1. Mo growth on Mo(110) by thermal ALD with sequential exposures to MoF5 and AlH3(N(CH3)3), doses: 10 Pa for 2 s then 100 Pa for 10 s, with 5 s purges: a mean-field microkinetic model on rev-vdW-DF2 (worse than guessing on published processes) (remark: this model missed its lab check; some by-products' volatility is assumed; saturation is unsure, as dense layers rebuild the surface; by-products leave only because the model's crowding weakens their binding; the cycles deposit an excess of the co-reactant's metal, off the film's composition, with solid C favoured; the co-reactant alone keeps depositing its own metal; the outcome rests on a by-product's vapour pressure, which is very unsure) net number of Mo atoms deposited per unit area per cycle at 400 °C 3.3 atoms/nm²